Calculated properties

Q: What does HSE06 give for interstitial hydrogen near the interface between SiO2 and Ge(001) (amorphous SiO2 layer, 1.0 Å away from interface 2, bonded to 1 oxygen atom(s) when the charge is +1 and 1 when it is -1) (remark: one site in one model; shallow levels aren't counted; includes a wider rearrangement of the stack; the H stays a proton, with its electrons on the stack's own atoms)?
A: The thermodynamically stable charge state with the Fermi level at the Ge valence band maximum is 1 e and the stable charge state with the Fermi level at the conduction band minimum of Ge is -1 e.

Task: estimate the TASK result for near-interface O vacancy in GeO2/Ge(001) (a-GeO2 side, 2.7 Å from interface 1, site with 2 Ge nearest neighbors) (remark: one site in one model; shallow levels aren't counted; includes a wider rearrangement of the stack; its rebonding leaves an atom further out short of a bond).
Answer: thermodynamically stable charge state with the Fermi level at the Ge valence band maximum 0.00 e and stable charge state with the Fermi level at the conduction band minimum of Ge -2 e